Calculated properties

compound	symmetry	case	functional	remark	result
bixbyite indium(III) oxide	Ia3̄	Na on the In site, In(C2) site, charge q = 0, n_def = 1e20 cm⁻³	PBEsol (partly with r²SCAN force constants) + T-matrix and Boltzmann transport	the same calculation in r2SCAN missed its lab check	average phonon-defect scattering rate at 0.5 THz due to the mass difference only 0.011 ns⁻¹; average phonon-defect scattering rate at 1 THz due to the mass difference only 0.16 ns⁻¹; average phonon-defect scattering rate at 1.5 THz due to the mass difference only 0.74 ns⁻¹; average phonon-defect scattering rate at 2 THz due to the mass difference only 2.2 ns⁻¹; average phonon-defect scattering rate at 3 THz due to the mass difference only 9.7 ns⁻¹; average phonon-defect scattering rate at 4 THz due to the mass difference only 32 ns⁻¹
gallium antimonide-I	-	F on the Sb site, neutral, off-site F, vacancy–interstitial-like, defect concentration 1×10²⁰ cm⁻³	r²SCAN + T-matrix and Boltzmann transport	this method missed its lab check	average phonon-defect scattering rate at 0.5 THz due to the mass difference only 0.038 ns⁻¹; average phonon-defect scattering rate at 1 THz due to the mass difference only 0.66 ns⁻¹; average phonon-defect scattering rate at 1.5 THz due to the mass difference only 6.0 ns⁻¹; average phonon-defect scattering rate at 2 THz due to the mass difference only 28 ns⁻¹; average phonon-defect scattering rate at 3 THz due to the mass difference only 18 ns⁻¹
diamond cubic Si	Fd-3m	O on Si's site, neutral, O relaxed off the site, like an interstitial beside a vacancy, 1e20 defects/cm³	r²SCAN + T-matrix and Boltzmann transport	this method missed its lab check	average phonon-defect scattering rate at 1 THz due to the mass difference only 0.0048 ns⁻¹; average phonon-defect scattering rate at 1.5 THz due to the mass difference only 0.025 ns⁻¹; average phonon-defect scattering rate at 2 THz due to the mass difference only 0.084 ns⁻¹; average phonon-defect scattering rate at 3 THz due to the mass difference only 0.58 ns⁻¹; average phonon-defect scattering rate at 4 THz due to the mass difference only 3.6 ns⁻¹; average phonon-defect scattering rate at 6 THz due to the mass difference only 12 ns⁻¹
germanium-I	-	Ti on a lattice site, charge state 0, 1×10²⁰ defects per cm³	HSE06 (partly with r²SCAN force constants) + T-matrix and Boltzmann transport	the same calculation in r2SCAN missed its lab check; from a small supercell, whose images affect the defect strongly	average phonon-defect scattering rate at 0.5 THz due to the mass difference only 0.0012 ns⁻¹; average phonon-defect scattering rate at 1 THz due to the mass difference only 0.021 ns⁻¹; average phonon-defect scattering rate at 1.5 THz due to the mass difference only 0.13 ns⁻¹; average phonon-defect scattering rate at 2 THz due to the mass difference only 0.93 ns⁻¹; average phonon-defect scattering rate at 3 THz due to the mass difference only 4.8 ns⁻¹; average phonon-defect scattering rate at 4 THz due to the mass difference only 4.3 ns⁻¹